Computed values

## La2Ru3Fe (R-3m)
OFR2 results
electronic DOS in a window of about ±0.4 eV centered on the Fermi energy: 1.052 states/eV per atom
spin polarization near the Fermi level: -16.88 %
highest spin moment of any atom: 2.496 Bohr magnetons

## CoCu3 (P-6m2), (11-20) surface, 5.0 Å film
PBEsol results
mean nearest-neighbour distance: 2.383 Å
extent of the slab's atomic coordinates along the surface normal: 3.620 Å
min. internuclear distance: 2.282 Å

## ZrNb$_{5}$N$_{6}$ (R32), neutral Nb vacancy defect (VNb) (site 2 of 2), supercell of 48 atoms
PBEsol+DMFT results
largest screened d-shell local moment in the paramagnetic phase: 0.088 Bohr magnetons
maximum equal-time d-shell moment: 1.574 Bohr magnetons

## MgNi$_{6}$P$_{4}$ (P$\bar{6}$m2)
PBEsol results
electronic DOS in a window of about ±0.4 eV centered on the Fermi energy: 0.510 states/eV per atom

## La$_{2}$Pt$_{3}$Zn$_{2}$ (P2$_{1}$/m)
optB88-vdW results
electronic DOS in a window of about ±0.4 eV centered on the Fermi energy: 0.514 states/eV per atom

## (100)-oriented BaAgGaGe$_{2}$ surface (I$\bar{4}$m2), 6.9 Å thick layer
PBEsol results
surface formation energy: 0.73 J m-2

## La$_{2}$TaN$_{3}$O (Immm), neutral interstitial Ta (Ta$_\text{i}$), supercell of 35 atoms
r²SCAN results
maximum atomic displacement in the host lattice: 0.827 Å

## (010)-oriented RbNbS$_{3}$ surface (Cmc2$_{1}$), 18.2 Å thick layer
HSEsol results
CBM depth below vacuum: 4.66 eV

## La$_{8}$Ir$_{3}$RhAu$_{3}$ (R$\bar{3}$m), neutral Ir vacancy defect (VIr), 30-atom supercell, referenced to the pure elements
PBEsol results
E$_{f}$: 1.45 eV

## Cd$_{5}$Zn$_{2}$S$_{4}$Se$_{3}$ (R3m), neutral Se vacancy defect (VSe) (site 2 of 3), supercell of 42 atoms
HSE06 results
calculated maximum bandgap in the neighbourhood of the Fermi energy: 1.480 eV
calculated energy gap between occupied and unoccupied states: 1.480 eV

## (100)-oriented Ti$_{3}$InN surface (C2/m), 8.9 Å thick layer
r2SCAN+SOC results
electronic DOS in a window of about ±0.2 eV centered on the Fermi energy: 0.890 states/eV per atom

## RbKH2I4 (I422)
AM05 results
remark: doubtful
m$_{h}$* (harmonic average over directions): 0.834 mₑ